parallel-stacked bilayer InSe halfway between the AbbA BccB and AbbA CaaC stackings, under a vertical pressure of 2 GPa, sites lettered from the bottom, anions in capitals by r2SCAN+rVV10 (remark: not checked against measurements) → energy (enthalpy) relative to AbbA BccB stacking 41.56 meV per unit cell, interlayer spacing between the facing atomic planes 2.948 Å